First-principles data

crystal & space group & method & result \\
\hline
PbRuLa3 & P63/mmc & r²SCAN & G 24 GPa; E-modulus 62 GPa \\
Al2Fe2ZnCu2Te8 & Cmm2 & r2SCAN+rVV10 & cell volume per atom 28 Å³ per atom \\
V2K3O6 & I4/mmm & r2SCAN+U & energy above the convex hull of competing phases 157 meV atom⁻¹ \\
MnScN2 & P21/c & HSE & formation enthalpy -1.2 eV/atom \\
AgTaBa & Pmma & r²SCAN & cell volume per atom 30 Å³ per atom \\
Rh(CO2)(CO3) & P3 & r2SCAN+rVV10 & calculated direct gap E_g^dir 1.13 eV \\
V3BiO6 & P63/mcm & r2SCAN+U+rVV10 & maximum local moment m_max 0.92 μB; saturation magnetization 0.00 T \\
rutile GeO2 & - & r²SCAN & magnetization M 0.0 μB per atom \\